DFT results

SrV2O6 (110) (space group C2/m, No. 12), 10.0 Å film / HSE (remark: doubtful: the cells may differ in a second way, such as a distortion that only some of them made, so their differences needn't come from the stated change) / calculated bandgap energy 4.15 eV
InVCGe (space group R3m, No. 160), atomically thin sheet, 2 layers / rev-vdW-DF2 / cleavage energy Ecl 0.51 J m-2